Computed values

TiRuRhGe (F-43m) was studied in DFT-PBEsol (remark: without LO-TO splitting), where its highest phonon wavenumber at q = 0 (without LO–TO splitting) equals 233 cm-1. Within PET-OMAD-S (machine-learned potential), RuP4 (P21/c) (on the lattice of CdP4) (remark: without LO-TO splitting) is found to have a highest phonon wavenumber at q = 0 (without LO–TO splitting) of 378 cm-1. Within PET-MAD-S 1.6 (machine-learned potential), Au2HgGeTe4 (I-42m) (-0.5% uniaxial strain along [100]) (remark: without LO-TO splitting) is found to have a highest phonon wavenumber at q = 0 (without LO–TO splitting) of 201 cm-1. trigonal Mo2Ti3Nb4 (P-3m1) was studied in DFT-r2SCAN (remark: without LO-TO splitting), where its highest phonon wavenumber at q = 0 (without LO–TO splitting) equals 238 cm-1.